Computed values

We ran r2SCAN+D3(BJ)-ATM on Cs$_3$Li$_3$Bi$_2$ (space group R$\bar{3}$m, rhombohedral) and found that its reciprocal of the direction-averaged inverse hole effective mass is 1.235 m0.

We ran GGA-PBEsol on Mg$_4$ZnTe$_5$ (space group I$\bar{4}$m2, tetragonal) and found that its reciprocal of the direction-averaged inverse hole effective mass is 0.383 m0, its polycrystalline shear modulus in the Voigt-Reuss-Hill approximation is 13.29 GPa, its modulus of elasticity (Hill average) is 35.77 GPa, its c$_{11}$ is 60.96 GPa and its c$_{12}$ is 21.70 GPa.

When Zn$_4$Mg$_2$Se$_4$TeS (space group Cm, monoclinic) is calculated with rMS-RPBEl (remark: doubtful), the reciprocal of the direction-averaged inverse hole effective mass is 0.509 m0.

When CaMg$_2$Te$_3$ (space group Immm, orthorhombic) is calculated with GGA-PBEsol, the reciprocal of the direction-averaged inverse hole effective mass is 0.307 m0, the polycrystalline shear modulus in the Voigt-Reuss-Hill approximation is 27.94 GPa, the modulus of elasticity (Hill average) is 69.71 GPa, the Poisson's ratio from the Hill-averaged bulk and shear moduli is 0.248 and the aggregate compressional wave velocity V$_P$ is 4.197 km s⁻¹.

When Rb$_2$CAs$_2$ (space group C2/m, monoclinic) is calculated with MVS (remark: doubtful), the reciprocal of the direction-averaged inverse hole effective mass is 1.604 m0.

When MgZnSiO$_4$ (space group Cmc2$_1$, orthorhombic) is calculated with r2SCAN+D4, the reciprocal of the direction-averaged inverse hole effective mass is 1.419 m0.

We ran MVS on Al$_2$BN$_2$P (space group Imm2, orthorhombic) and found that its reciprocal of the direction-averaged inverse hole effective mass is 0.424 m0.

We ran GGA-PBEsol on RbMg$_2$BO$_3$Br$_2$ (space group R32, rhombohedral) and found that its reciprocal of the direction-averaged inverse hole effective mass is 2.175 m0, its polycrystalline shear modulus in the Voigt-Reuss-Hill approximation is 12.07 GPa, its modulus of elasticity (Hill average) is 32.04 GPa, its c$_{11}$ is 79.09 GPa and its c$_{12}$ is 29.52 GPa.